Computed values

Phosphorus on the oxygen site in MgO (charge +1, spin 1, about D3d symmetry, nucleus: O with 6 Mg at 2.08 to 2.10 Å, 5.95 Å from the atom with the most spin, mean of 6 alike) was studied in r²SCAN on HSE06 geometries, where its quadrupole coupling eQVzz/h of ¹⁷O equals 0.05 MHz and its net spin on the atom (in its Voronoi cell) equals 0.004 electrons.
Within r²SCAN on HSE06 geometries, an oxygen divacancy in m-HfO2 (charge +1, spin 1/2, on the O site with 4 Hf at a mean 2.20 Å and the O site with 3 Hf at a mean 2.08 Å, about C1 symmetry, nucleus: O with 3 Hf at 2.05 to 2.10 Å, 3.64 Å from the atom with the most spin) is found to have a quadrupole coupling eQVzz/h of ¹⁷O of 0.84 MHz and a net spin on the atom (in its Voronoi cell) of 0.034 electrons.
B on Ge's site in alpha-quartz GeO2 (P3121) (charge +1, spin 1, about C1 symmetry, nucleus: O with 1 B at 1.38 Å and 1 Ge at 1.76 Å, 2.38 Å from the atom with the most spin) was studied in r²SCAN on HSE06 geometries (remark: a lower, rearranged state exists), where its quadrupole coupling eQVzz/h of ¹⁷O equals -6.58 MHz and its net spin on the atom (in its Voronoi cell) equals 0.123 electrons.
Within r²SCAN on HSE06 geometries, a defect pair of germanium on the silicon site and fluorine in an interstitial position in α-quartz SiO2 (charge 0, spin 1/2, about C1 symmetry, nucleus: O with 1 Si at 1.67 Å and 1 Ge at 1.97 Å, with the most spin) (remark: HSE06, which gave the structure, may spread the hole too far) is found to have a quadrupole coupling eQVzz/h of ¹⁷O of -9.84 MHz and a net spin on the atom (in its Voronoi cell) of 0.679 electrons.
Within r²SCAN on HSE06 geometries, magnesium on the gallium site in beta-Ga2O3 (charge 0, spin 1/2, on the Ga site with 6 O at a mean 2.00 Å, about C1 symmetry, nucleus: O with 2 Ga at 1.92 to 2.09 Å and 1 Mg at 2.15 Å, with the most spin) is found to have a quadrupole coupling eQVzz/h of ¹⁷O of -10.8 MHz and a net spin on the atom (in its Voronoi cell) of 0.724 electrons.
A defect pair of aluminum on the zinc site and a zinc vacancy in ZnO (charge 0, spin 1/2, about C1 symmetry, nucleus: O with 4 Zn at 1.97 to 1.99 Å, 3.0 Å from the atom with the most spin) was studied in r²SCAN on HSE06 geometries, where its quadrupole coupling eQVzz/h of ¹⁷O equals -0.57 MHz and its net spin on the atom (in its Voronoi cell) equals 0.037 electrons.
Within r²SCAN on HSE06 geometries, a defect pair of magnesium on the aluminum site and hydrogen in an interstitial position in alpha-Al2O3 (R-3c, no. 167) (charge +2, spin 1, about C1 symmetry, nucleus: O with 3 Al at 1.90 to 1.99 Å, with the most spin) is found to have a quadrupole coupling eQVzz/h of ¹⁷O of -10.8 MHz and a net spin on the atom (in its Voronoi cell) of 0.716 electrons.
N on O's site next to interstitial H in anatase TiO2 (I41/amd) (charge +1, spin 1/2, about Cs symmetry, nucleus: O with 3 Ti at 1.94 to 1.96 Å, 2.9 Å from the atom with the most spin, mean of 2 alike) was studied in r²SCAN on HSE06 geometries (remark: this charge is never the stable one), where its quadrupole coupling eQVzz/h of ¹⁷O equals -1.08 MHz and its net spin on the atom (in its Voronoi cell) equals 0.031 electrons.
A vacancy of O in monoclinic ZrO2 (P21/c) (charge +1, spin 1/2, on the O site with 3 Zr at a mean 2.09 Å, about C1 symmetry, nucleus: O with 3 Zr at 2.04 to 2.19 Å, 3.78 Å from the atom with the most spin) was studied in r²SCAN on HSE06 geometries, where its quadrupole coupling eQVzz/h of ¹⁷O equals 0.85 MHz and its net spin on the atom (in its Voronoi cell) equals 0.032 electrons.
Within r²SCAN on HSE06 geometries, a defect pair of oxygen in an interstitial position and oxygen in an interstitial position in beta-Si3N4 (charge -1, spin 1/2, about C1 symmetry, nucleus: O with 2 Si at 1.59 to 1.79 Å, part of the defect, 2.64 Å from the atom with the most spin) is found to have a quadrupole coupling eQVzz/h of ¹⁷O of 4.36 MHz and a net spin on the atom (in its Voronoi cell) of -0.005 electrons.
Gallium on the hafnium site in ordered Hf0.5Zr0.5O2 (Pc, no. 7) (polar orthorhombic phase, Hf and Zr in alternate (001) planes, charge -2, spin 1/2, about C1 symmetry, nucleus: O with 2 Zr at 2.06 to 2.16 Å and 1 Hf at 2.09 Å, 2.67 Å from the atom with the most spin) was studied in DD-PBE0 on HSE06 geometries (remark: this charge is never the stable one; the sign means little, as η is near 1), where its quadrupole coupling eQVzz/h of ¹⁷O equals -1.33 MHz.
Within r²SCAN on HSE06 geometries, interstitial F in bixbyite In2O3 (Ia-3) (charge 0, spin 1/2, about C1 symmetry, nucleus: O with 4 In at 2.14 to 2.23 Å, 2.67 Å from the atom with the most spin) is found to have a quadrupole coupling eQVzz/h of ¹⁷O of 0.56 MHz and a net spin on the atom (in its Voronoi cell) of 0.084 electrons.